According to DFT-LDA, a two-dimensional crystal of stannic selenide has an electron affinity of 5.4 eV. According to SevenNet-0+D3(BJ) (machine-learned potential), Th2N2Se (space group I4/mmm) has a formation energy of -2.0 eV per atom. At the PET-OMat-S (machine-learned potential) level, SnCdZn2O4 (space group Amm2) shows a volume of 16 Å³ per atom. According to HSEsol, Na2TiMoO6 (space group R3) (biaxially strained by +1.5% in the (0001) plane) has a calculated smallest direct gap of 3.311 eV.